First-principles data

According to PET-OMAD-S (machine-learned potential), α-WP2(100) (3.7 Å film) has a surface energy per unit area of 1.7 J m-2. According to PBE, MnP-type IrSi(001) [Pnma] (6.3 Å film) has a N(E) within ~0.2 eV of EF of 0.470 states/eV per atom. At the PBE level, CoRhAl2(110) [P4/mmm] (8.3 Å film) shows a surface energy per unit area of 2.0 J m-2. At the PBEsol level, CoWP(010) [Pnma] (3.8 Å film) (remark: doubtful: it includes the strain energy of another functional's geometry) shows a surface energy per unit area of 2.6 J m-2.